Task: estimate the r2SCAN result for a Zn atom (neighbours O at 1.95, 1.96 and 2.07 Å; nearest metal Ga at 2.96 Å; 2.04 Å from the defect) with the most spin in its sphere at an O vacancy (charge +1; the missing O was bonded to 1 In and 2 Zn; nearest metals Zn at 1.9 Å, Zn at 2.0 Å, In at 2.7 Å, Ga at 3.6 Å and Zn at 3.6 Å) in a-InGaZnO4 cooled at a rate of 270 × 10¹² K/s (remark: a learned potential made the glass; this form is never the stable one in HSE06).
Answer: s-projected atomic spin population (PAW sphere) 0.063 electrons, α minus β p-electron population in the atom's PAW sphere 0.045 electrons and d component of the site-projected spin magnetisation (PAW sphere) 0.002 electrons